Q: What does r2SCAN with HSE06 band edges give for interstitial F in B-Ta2O5 (C2/c) (with the pure elements as reservoirs) (remark: a lower state may be missing; not checked against measurements)?
A: The formation energy with the Fermi level at midgap is -0.21 eV and the thermodynamically stable charge state at EF = E_VBM + Eg/2 is -1 e.

Q: What does HSE06 give for interstitial Cu in 4H-SiC (P63mc) (remark: a lower state may be missing; this method missed its lab check)?
A: The upper limit of the stable charge-state range is 1 e and the q_min (lowest stable charge state) is 0.00 e.

Q: What does dielectric-dependent range-separated hybrid r2SCAN give for Si-for-B substitution in a suspended h-BN monolayer (remark: the conduction band edge is a weakly bound state; such values missed their lab check)?
A: The E_CBM - E(+/0) is 4.90 eV and the E_CBM - E(0/-) is 1.96 eV.

Q: What does r²SCAN give for manganese atom replacing aluminum at the Σ3 [1-10](112) symmetric tilt grain boundary in RuAl of CsCl type (most stable site, one solute atom per 0.87 nm²) (remark: the host has moments that may be an artifact)?
A: The nearest Ru neighbour distance from the Mn solute is 2.53 Å, the nearest Al neighbour distance from the Mn solute is 2.99 Å, the Q_Bader(Mn solute) is 0.69 e, the Hirshfeld magnetic moment on the Mn solute atom is 3.01 μB and the volume of the Voronoi polyhedron around the Mn solute is 13.5 Å3.

Task: estimate the r2SCAN+rVV10 result for AlN in the B4 (wurtzite) structure ((0001) film at +2% biaxial strain) (remark: this method missed its lab check).
Answer: piezoelectric coupling coefficient kt^2 11.6 %

Task: estimate the r2SCAN+rVV10 on rev-vdW-DF2 geometries result for an ordered monolayer of the thiol C2H6S (R-SH → RS* + H*, R = ethyl, H* on a surface anion) on bare (0001) surface of α-Al₂O₃ (3.41 molecules per nm², 2 per cell) (remark: this kind of calculation missed its lab check; such changes were mostly too negative).
Answer: ΔΦ (vacuum level shift, no band bending) 1.25 eV

Task: estimate the RPBE//r2SCAN+rVV10 result for the ligand transfer F* + HCl → Cl* + HF, which hands Cl to a top In atom (originally bonded to 3 O and 3 F) on fluorine-terminated bixbyite-type In₂O₃(111) with a F surface density of 3.4 nm⁻² (1.78 nm² cell) (remark: r2SCAN+rVV10 missed its lab check on barriers; a barrierless path may exist).
Answer: ΔE‡ relative to the adsorbed state 0.57 eV, TS energy relative to separated reactants 0.67 eV, Ea,rev (from the adsorbed products) 1.37 eV and overall barrier including desorption (largest rise from any state to a later one) 0.67 eV

Q: What does r2SCAN on r2SCAN+rVV10 geometries give for a surface O atom (bonded to Si; accepting an H bond from N, accepting an H bond from O; 0.4 Å below the adsorbate-free surface's top heavy atom) beside reacted Al(NMe2)3 (turned into C6H20AlN3 (with H2 from the slab, on O)) on amorphous SiO₂ with a surface OH density of 4.1 nm⁻² (coverage 0.69 per nm²) (remark: one small patch, and a learned potential made the glass; the surface is metastable, as it has a lower form; other products may be lower)?
A: The Q_Bader of O (ground state) is -1.54 e and the Bader charge of O with the core hole (hole charge included) is -0.86 e.

Task: estimate the optB88-vdW//rev-vdW-DF2 result for Mo(CO)₃(ads) → Mo(CO)₂(ads) + CO(ads) on Mo(321) (remark: this method puts whole depositions too far uphill).
Answer: reaction energy relative to isolated adsorbed species, without coadsorbate interactions -0.19 eV

Task: estimate the transition-state theory on optB88-vdW//r2SCAN+rVV10 result for the reaction C3H7O* → C3H6 + O* + H* at a full inhibitor layer of isopropanol (bound by iPrOH + OH* → C3H7O* + H2O; 5.0 per nm²) on amorphous HfO2 with 6.7 OH per nm² (1.19 nm² cell) (remark: r2SCAN+rVV10 missed its lab check on layers' densities and losses; a lower path may exist; one patch of a glass that a learned potential made; the loss may only thin the layer; with estimated vibrations).
Answer: log10 of the net rate per site in s⁻¹ at 150 °C, for this reaction in the absence of competing ones -7.0, log10 of the net rate per site in s⁻¹ at 250 °C, for this reaction in the absence of competing ones -3.1, log10 of the net rate per site in s⁻¹ at 350 °C, for this reaction in the absence of competing ones -0.5 and log10 of the net rate per site in s⁻¹ at 450 °C, for this reaction in the absence of competing ones 1.4

Task: estimate the scalar-relativistic PBE0 result for a neutral Cl atom interacting with a neutral Y atom in vacuum (lowest electronic state found, spin-unrestricted) (remark: unlike r2SCAN's).
Answer: net number of unpaired spins at a separation of 1 Å 2, net number of unpaired spins at a separation of 1.1 Å 2 and net number of unpaired spins at a separation of 1.3 Å 0.00

Task: estimate the transition-state theory on r2SCAN+rVV10 result for the reaction CoCp2 → C10H9Co* + H* (by C-H scission; CoCp2 = bis(cyclopentadienyl)cobalt) at a full inhibitor layer of aniline (bound by aniline → C6H6N* + ½ H2; 5.4 per nm²), less one molecule per cell, on clean Cu(111) (1.48 nm² cell, gas at 10 Pa) (remark: not checked against measurements; a higher saddle may lie on the way; an unconfirmed saddle; with estimated vibrations).
Answer: Arrhenius activation energy of the reaction from the adsorbed state at 250 °C 2.92 eV, log10(ν / s⁻¹) of the reaction out of the adsorbed state at 250 °C 11.2, log10 of the first-order rate constant for reaction of the adsorbed species, in s⁻¹, at 250 °C -16.9, common logarithm of the rate coefficient for the reverse process (per second) at 250 °C 7.7 and log10 of the reactive sticking probability at 250 °C -27.2

Q: What does r2SCAN+rVV10 give for a single Cu atom adsorbed on Si(111) with a monolayer of F (one atop each top-layer Si atom) (remark: this method missed its lab check on barriers; the adatom is metastable, as it's lower once it enters or rearranges the surface; may depend on the cell and k-mesh; an idealized termination)?
A: The Ea for hopping along the fast-diffusion direction is 0.024 eV.

Task: estimate the LAK on r2SCAN geometries result for an In atom (bonded to 5 O; 3.13 Å from the defect) at interstitial H (charge +1; as a hydroxyl; nearest metals Zn at 2.4 Å, In at 2.6 Å, Ga at 2.7 Å, In at 3.1 Å and In at 3.1 Å) in amorphous indium gallium zinc oxide with an atomic ratio of In:Ga:Zn = 3:1:1 (remark: such values missed their lab check, which had only other elements; a learned potential made the glass; the sign means little, as η is near 1).
Answer: ¹¹⁵In nuclear quadrupole coupling constant (C_Q) -234 MHz

Task: estimate the harmonic transition-state theory on r2SCAN+rVV10//rev-vdW-DF2 result for cyclo[CCCHCHCH](ads) → CHCHCHCC(ads) on the Si-terminated (10-12) surface of NbSi₂ (remark: the same calculation in rev-vdW-DF2 missed its lab check on barriers).
Answer: log10 kr (s⁻¹) for the reverse reaction at 300 °C -3.6

Task: estimate the r²SCAN result for H interstitial migration in Ru (ruthenium) (P6₃/mmc) (at the highest saddle for diffusion in three dimensions, H next to 3 Ru).
Answer: d_min(H-Ru) 1.66 Å, d(H–nearest ideal Ru site) 1.53 Å and hydrogen hopping distance 1.68 Å

Task: estimate the r²SCAN result for La-site Ti (Ti_{La}) in hexagonal lanthanum oxide (P-3m1) (remark: the spin is unsure).
Answer: no. of unpaired e⁻ (charge +1) 0.0, no. of unpaired e⁻ (charge 0) 1, no. of unpaired e⁻ (charge -2) 1, no. of unpaired e⁻ (charge -4) 1, no. of unpaired e⁻ (charge -5) 0.0 and local magnetic moment on the Ti atom in charge state 0, within its PAW sphere 0.86 μB

Q: What does GGA-PBEsol give for the band of the Si-N stretch of NH2 bonded to Si (mixed with the motion of the slab's own bonds; 2 modes per cell) at the reacting site before the step N-H* + SiMe2(NMe2)2 → N-SiMe(NMe2)2* + CH4 on β-Si₃N₄(0001) with surface densities of 6.0 nm⁻² for NH₂ and 6.0 nm⁻² for NH (1.5 nm² cell) (remark: such values missed their lab check in r2SCAN+rVV10)?
A: The harmonic vibrational frequency (intensity-weighted average) is 826 cm⁻¹.

Task: estimate the ωB97M-V//r2SCAN+rVV10 result for the reaction Ni* + 2 Cl* + en(g) → Ni vacancy + NiCl2(en)(g) (en = ethylenediamine) at a top Ni atom (originally bonded to 5 Cl) on NiCl2(10-14) (1.44 nm² cell) (remark: not checked against measurements).
Answer: net reaction energy per atom removed 1.12 eV

Task: estimate the HSE06 result for Hf-site La (La_{Hf}) in HfZrO₄ (HZO) (Pc) (polar orthorhombic phase, Hf and Zr in alternate (001) planes, charge +2, spin 3/2, about C1 symmetry, nucleus: O with 1 O at 2.08 Å, 2 Hf at 2.19 to 2.26 Å and 2 Zr at 2.22 to 2.34 Å, 6.34 Å from the atom with the most spin) (remark: a lower, rearranged state exists; the defect's images may have set the spin's place).
Answer: ¹⁷O HFC principal value Aii (lowest in magnitude) -1.49 MHz, ¹⁷O principal hyperfine coupling constant (middle by magnitude) -1.62 MHz, largest-magnitude principal value of the ¹⁷O hyperfine tensor -67.3 MHz and core-polarization contribution to the ¹⁷O isotropic hyperfine coupling constant 18.8 MHz

Q: What does r2SCAN+rVV10 give for the Ga₂Se₃ analogue of monolayer α-In₂Se₃ (at +2% biaxial strain, in a form that is polar, but stacked as AbBaC, on the polar form's lattice) (remark: not checked against measurements)?
A: The relative energy with respect to the polar structure is 5.04 meV per 5-atom cell.

Q: What does rev-vdW-DF2 give for the H/Al(111) penetration TS (2.0 H atoms/nm², between its most stable site up to 2.15 Å deep and that 2.15 to 4.3 Å deep)?
A: The H z-coordinate relative to the top atoms of the clean slab (positive towards vacuum) is -2.56 Å, the minimum H–Al interatomic distance is 1.80 Å and the H Bader charge is -1.05 e.

Q: What does HSE06-D3(BJ)//r2SCAN+rVV10 give for the etch reaction HfF4(s) + 3 HCl(g) → HfFCl3(g) + 3 HF(g) of HfF₄ bulk (C2/c) (remark: only r2SCAN+rVV10 has a lab check's verdict)?
A: The net reaction energy per atom removed is 2.75 eV.

Task: estimate the r2SCAN-D4/SMD//B3LYP-D4 with no outer waters result for the aqueous conversion of [In(NO3)3(H2O)3] (octahedral, singlet, ligand bound by 3 O) to [In(NO3)3(H2O)4] (capped trigonal prismatic, singlet, ligand bound by 3 O) (balanced by liquid water; ligand, in any protonation state: nitrate) (remark: not checked against measurements).
Answer: standard Gibbs free energy change at 25 °C 16.6 kJ mol⁻¹